Computed values

DFT (r2SCAN) run on LuCu3Al2 (#65) finished: perceptual lightness L* = 75, CIELAB a* (+ red, − green) = 2, CIELAB b* = 3, chroma in the CIE L*a*b* colour space = 4
DFT (r2SCAN) run on ZrFeAl5 (P4/mmm) finished: perceptual lightness L* = 75, CIELAB a* (+ red, − green) = -1, CIELAB b* = 2, chroma in the CIE L*a*b* colour space = 2
DFT (r2SCAN) run on Sc6C2PSe3 (#12) finished: perceptual lightness L* = 69, CIELAB a* (+ red, − green) = -2, CIELAB b* = 4, chroma in the CIE L*a*b* colour space = 5
DFT (r2SCAN) run on La2Mg3In4 (#64) finished: perceptual lightness L* = 83, CIELAB a* (+ red, − green) = 0.00, CIELAB b* = 4, chroma in the CIE L*a*b* colour space = 4
DFT (r2SCAN) run on V12PtSi3 (Pmmm) finished: perceptual lightness L* = 83, CIELAB a* (+ red, − green) = 0.00, CIELAB b* = 3, chroma in the CIE L*a*b* colour space = 3
DFT (r2SCAN) run on ScNiP (#62) finished: perceptual lightness L* = 75, CIELAB a* (+ red, − green) = 2, CIELAB b* = 3, chroma in the CIE L*a*b* colour space = 3
DFT (r2SCAN) run on Pd4InSe8 (F-43m) finished: perceptual lightness L* = 75, CIELAB a* (+ red, − green) = -6, CIELAB b* = 3, chroma in the CIE L*a*b* colour space = 7
DFT (r2SCAN) run on MgPd6Ag5 (#65) finished: perceptual lightness L* = 79, CIELAB a* (+ red, − green) = 0.00, CIELAB b* = 5, chroma in the CIE L*a*b* colour space = 5
DFT (r2SCAN) run on BaRu4Si4 (P42/n) finished: perceptual lightness L* = 73, CIELAB a* (+ red, − green) = 0.00, CIELAB b* = 4, chroma in the CIE L*a*b* colour space = 4
DFT (r2SCAN) run on NiCu (P-6m2) finished: perceptual lightness L* = 84, CIELAB a* (+ red, − green) = 0.00, CIELAB b* = 4, chroma in the CIE L*a*b* colour space = 4
DFT (r2SCAN) run on PdAu2Bi2 (#12) finished: perceptual lightness L* = 85, CIELAB a* (+ red, − green) = 0.00, CIELAB b* = 4, chroma in the CIE L*a*b* colour space = 4
DFT (r2SCAN) run on Nb2V3Cr (R-3m) finished: perceptual lightness L* = 83, CIELAB a* (+ red, − green) = -2, CIELAB b* = 2, chroma in the CIE L*a*b* colour space = 3
DFT (r2SCAN) run on BaMgPdGa (#160) finished: perceptual lightness L* = 81, CIELAB a* (+ red, − green) = -8, CIELAB b* = 30, chroma in the CIE L*a*b* colour space = 31
DFT (r2SCAN) run on Mn6Ni16P7 (Fm-3m) finished: perceptual lightness L* = 78, CIELAB a* (+ red, − green) = 1, CIELAB b* = 1, chroma in the CIE L*a*b* colour space = 1
DFT (r2SCAN) run on Sc3HfZr2N6 (#12) finished: perceptual lightness L* = 82, CIELAB a* (+ red, − green) = 11, CIELAB b* = 82, chroma in the CIE L*a*b* colour space = 83
DFT (r2SCAN) run on NbVWMo2 (#11) finished: perceptual lightness L* = 81, CIELAB a* (+ red, − green) = 0.00, CIELAB b* = 1, chroma in the CIE L*a*b* colour space = 1
DFT (r2SCAN) run on LaNi3AuGa (#10) finished: perceptual lightness L* = 82, CIELAB a* (+ red, − green) = -1, CIELAB b* = 6, chroma in the CIE L*a*b* colour space = 6
DFT (r2SCAN) run on LaNi3Al9 (#155) finished: perceptual lightness L* = 79, CIELAB a* (+ red, − green) = -2, CIELAB b* = -1, chroma in the CIE L*a*b* colour space = 2
DFT (r2SCAN) run on γ-Ce3Al finished: perceptual lightness L* = 83, CIELAB a* (+ red, − green) = 0.00, CIELAB b* = 1, chroma in the CIE L*a*b* colour space = 1
DFT (r2SCAN) run on Mg14NiGa (Amm2) finished: perceptual lightness L* = 94, CIELAB a* (+ red, − green) = 0.00, CIELAB b* = -1, chroma in the CIE L*a*b* colour space = 1
DFT (r2SCAN) run on Sc6NiRh (#139) finished: perceptual lightness L* = 71, CIELAB a* (+ red, − green) = 3, CIELAB b* = 2, chroma in the CIE L*a*b* colour space = 3
DFT (r2SCAN) run on AgPdO(AsO4) (#15) finished: perceptual lightness L* = 58, CIELAB a* (+ red, − green) = 7, CIELAB b* = 10, chroma in the CIE L*a*b* colour space = 12
DFT (r2SCAN) run on HfPd5Au6 (#71) finished: perceptual lightness L* = 79, CIELAB a* (+ red, − green) = 4, CIELAB b* = 1, chroma in the CIE L*a*b* colour space = 4
r²SCAN+rVV10 run on La2AsSe (#141) finished: perceptual lightness L* = 57, CIELAB a* (+ red, − green) = -8, CIELAB b* = -2, chroma in the CIE L*a*b* colour space = 8
DFT (r2SCAN) run on VFe2 (#139) finished: perceptual lightness L* = 77, CIELAB a* (+ red, − green) = 0.00, CIELAB b* = -1, chroma in the CIE L*a*b* colour space = 1
DFT (r2SCAN) run on Mg2IrSn2 (#12) finished: perceptual lightness L* = 75, CIELAB a* (+ red, − green) = 2, CIELAB b* = 0.00, chroma in the CIE L*a*b* colour space = 2
DFT (r2SCAN) run on Sr3Ir8B6 (Fmmm) finished: perceptual lightness L* = 74, CIELAB a* (+ red, − green) = 1, CIELAB b* = 4, chroma in the CIE L*a*b* colour space = 4
DFT (r2SCAN) run on Mg8IrIn2 (#71) finished: perceptual lightness L* = 85, CIELAB a* (+ red, − green) = -1, CIELAB b* = -2, chroma in the CIE L*a*b* colour space = 2
DFT (r2SCAN) run on ordered LaNi2Sb1.5As0.5 (#115) finished: perceptual lightness L* = 75, CIELAB a* (+ red, − green) = -2, CIELAB b* = 7, chroma in the CIE L*a*b* colour space = 7
DFT (r2SCAN) run on ScNi4Si2 (#136) finished: perceptual lightness L* = 79, CIELAB a* (+ red, − green) = 0.00, CIELAB b* = 9, chroma in the CIE L*a*b* colour space = 9
DFT (r2SCAN) run on YRuIn (#189) finished: perceptual lightness L* = 82, CIELAB a* (+ red, − green) = -2, CIELAB b* = 6, chroma in the CIE L*a*b* colour space = 6
DFT (r2SCAN) run on Hf4CO (#109) finished: perceptual lightness L* = 71, CIELAB a* (+ red, − green) = 1, CIELAB b* = 3, chroma in the CIE L*a*b* colour space = 3